Ca₂SnMoO₆ (P2₁/c) by r2SCAN => volume 12.2 Å³ per atom
C22H20Br2N4O6S2 (P-1) by r2SCAN+rVV10 => volume 10.5 Å³ per atom
Ta4NbV (C2/m) by r2SCAN => volume 17.4 Å³ per atom
MnCPH₆Cl₃ (P1) by r2SCAN+rVV10 => volume 14.3 Å³ per atom
ErNi₂B₂C (I4/mmm) by r2SCAN => volume 10.6 Å³ per atom
Ge₂TaNbS₄ (P6̄m2) by r2SCAN => volume 19.6 Å³ per atom
Ba2Cu (C2/m) by r2SCAN => volume 43.4 Å³ per atom
SrZnGe3 (I4mm) by r2SCAN => volume 21.4 Å³ per atom